Task: estimate the r2SCAN with HSE06 band edges result for the Nb_Ti defect in tetragonal perovskite TiBaO3 (under the most favourable growth conditions for the dopant, Δμ_Nb = 0 eV and Δμ_Ti = -1.22 eV relative to the elemental phases) (remark: the perfect host is probably unstable at 0 K; not checked against measurements).
Answer: formation energy with Fermi level at valence band top (charge +1) -3.06 eV and formation energy with Fermi level in mid gap -1.40 eV

Q: What does r2SCAN with HSE06 band edges give for the Ti_i defect in B1 MgO (optimal growth conditions for doping, Ti at -0.07 eV on a chemical-potential scale where the pure element is 0) (remark: a lower state may be missing; the guest may have taken a host atom's site; an unsure finite-size correction; not checked against measurements)?
A: The formation energy with Fermi level at valence band top (charge +4) is -4.83 eV.

Task: estimate the r2SCAN with HSE06 band edges result for Ta on Al's site in InAl7N8 [Cm] (an ordered alloy, on the 4b site with 4 N neighbours at a mean 1.90 Å, with chemical potentials relative to the elements of -3.05 eV for Ta and -3.06 eV for Al) (remark: not checked against measurements).
Answer: formation energy with Fermi level at valence band top (charge +2) -2.98 eV, formation energy with Fermi level at valence band top (charge +1) 0.24 eV, formation energy with Fermi level at valence band top (charge 0) 4.17 eV, formation energy with Fermi level at valence band top (charge -1) 8.79 eV, formation energy with Fermi level at valence band top (charge -2) 13.92 eV and formation energy with Fermi level in mid gap 1.55 eV

Q: What does r2SCAN with HSE06 band edges + a hydrogenic model with r2SCAN's band mass give for the B_Si defect in beta-MoSi2 [No. 180] (under the most favourable growth conditions for the dopant, Δμ_B = -0.05 eV and Δμ_Si = -0.03 eV relative to the elemental phases) (remark: an unsure finite-size correction; not checked against measurements)?
A: The formation energy with Fermi level at valence band top (charge 0) is 1.29 eV.

Q: What does r2SCAN+rVV10 with HSE06 band edges give for interstitial H in cristobalite-like GeSe2 [I-42d] (in the growth that favours it most, with chemical potentials relative to the elements of -0.71 eV for H) (remark: not checked against measurements)?
A: The formation energy with Fermi level at valence band top (charge +1) is 0.33 eV, the formation energy with Fermi level at valence band top (charge -1) is 3.23 eV and the formation energy with Fermi level in mid gap is 1.51 eV.

Task: estimate the r2SCAN+rVV10 with HSE06 band edges + a hydrogenic model with r2SCAN's band mass result for Cl on As's site in zinc-blende InAs [F-43m] (in the growth that favours it most, with chemical potentials relative to the elements of -2.02 eV for Cl and -0.72 eV for As) (remark: not checked against measurements).
Answer: formation energy with Fermi level at valence band top (charge +1) 0.43 eV and formation energy with Fermi level at valence band top (charge 0) 0.86 eV

Task: estimate the r2SCAN with HSE06 band edges result for the Ru_i defect in monoclinic HfO2 [No. 14] (optimal growth conditions for doping, Ru at 0 eV on a chemical-potential scale where the pure element is 0) (remark: a lower state may be missing; the defect may not keep this charge in a larger cell; an unsure finite-size correction; not checked against measurements).
Answer: formation energy with Fermi level at valence band top (charge +6) -3.67 eV

Task: estimate the r2SCAN with HSE06 band edges + a hydrogenic model with r2SCAN's band mass result for C on Ga's site in β-Ga2O3 [C2/m] (on the 4i site with 4 O neighbours at a mean 1.85 Å, in the growth that favours it most, with chemical potentials relative to the elements of 0 eV for C and -2.15 eV for Ga) (remark: not checked against measurements).
Answer: formation energy with Fermi level at valence band top (charge 0) 3.10 eV

Task: estimate the r2SCAN+rVV10 with HSE06 band edges result for the Ce_W defect in 2H-WS2 (under the most favourable growth conditions for the dopant, Δμ_Ce = -6.04 eV and Δμ_W = -2.54 eV relative to the elemental phases) (remark: not converged with the cell's size; a lower state may be missing; not checked against measurements).
Answer: formation energy with Fermi level at valence band top (charge 0) 4.33 eV

Q: What does r2SCAN with HSE06 band edges give for Ti on C's site in 4H-SiC [P63mc] (on the 2b site with 4 Si neighbours at a mean 1.88 Å, in the growth that favours it most, with chemical potentials relative to the elements of -1.56 eV for Ti and -0.54 eV for C) (remark: not converged with the cell's size; not checked against measurements)?
A: The formation energy with Fermi level at valence band top (charge +2) is 4.56 eV, the formation energy with Fermi level at valence band top (charge +1) is 6.19 eV, the formation energy with Fermi level at valence band top (charge 0) is 8.81 eV, the formation energy with Fermi level at valence band top (charge -1) is 11.86 eV, the formation energy with Fermi level at valence band top (charge -2) is 15.21 eV and the formation energy with Fermi level in mid gap is 7.70 eV.

Task: estimate the r2SCAN with HSE06 band edges result for interstitial W in ZrSiO4 [I41/amd] (in the growth that favours it most, with chemical potentials relative to the elements of 0 eV for W) (remark: a lower state may be missing; not checked against measurements).
Answer: formation energy with Fermi level at valence band top (charge +2) -0.36 eV, formation energy with Fermi level at valence band top (charge +1) 3.73 eV, formation energy with Fermi level at valence band top (charge 0) 8.72 eV, formation energy with Fermi level at valence band top (charge -1) 13.96 eV, formation energy with Fermi level at valence band top (charge -2) 19.24 eV and formation energy with Fermi level at valence band top (charge -3) 25.50 eV

Task: estimate the r2SCAN with HSE06 band edges result for the Pt_i defect in polar orthorhombic ZrO2 (optimal growth conditions for doping, Pt at 0 eV on a chemical-potential scale where the pure element is 0) (remark: a lower state may be missing; an unsure finite-size correction; not checked against measurements).
Answer: formation energy with Fermi level at valence band top (charge +4) -3.00 eV

Task: estimate the r2SCAN with HSE06 band edges + a polaron self-interaction correction result for the Zn_Ta defect in ferroelectric TaLiO3 (under the most favourable growth conditions for the dopant, Δμ_Zn = -2.18 eV and Δμ_Ta = -8.51 eV relative to the elemental phases) (remark: not checked against measurements).
Answer: formation energy with Fermi level at valence band top (charge -2) 8.17 eV

Q: What does r2SCAN with HSE06 band edges give for the Au_i defect in diamond cubic Si (optimal growth conditions for doping, Au at -0.02 eV on a chemical-potential scale where the pure element is 0) (remark: a lower state may be missing; not checked against measurements)?
A: The formation energy with Fermi level at valence band top (charge +1) is 2.10 eV, the formation energy with Fermi level at valence band top (charge 0) is 3.21 eV, the formation energy with Fermi level at valence band top (charge -1) is 4.44 eV and the formation energy with Fermi level in mid gap is 2.67 eV.

Q: What does r2SCAN with HSE06 band edges give for interstitial Ti in HfZrO4 [P-1] (an ordered alloy, in the growth that favours it most, with chemical potentials relative to the elements of -0.28 eV for Ti) (remark: a lower state may be missing; not checked against measurements)?
A: The formation energy with Fermi level at valence band top (charge +3) is -8.22 eV, the formation energy with Fermi level at valence band top (charge +2) is -5.16 eV, the formation energy with Fermi level at valence band top (charge +1) is -1.21 eV, the formation energy with Fermi level at valence band top (charge 0) is 3.37 eV and the formation energy with Fermi level in mid gap is -0.15 eV.

Task: estimate the r2SCAN with HSE06 band edges result for S on O's site in rutile GeO2 [P42/mnm] (in the growth that favours it most, with chemical potentials relative to the elements of -0.6 eV for S and -2.73 eV for O) (remark: not checked against measurements).
Answer: formation energy with Fermi level at valence band top (charge +2) 1.50 eV, formation energy with Fermi level at valence band top (charge +1) 2.14 eV, formation energy with Fermi level at valence band top (charge 0) 3.62 eV and formation energy with Fermi level in mid gap 3.62 eV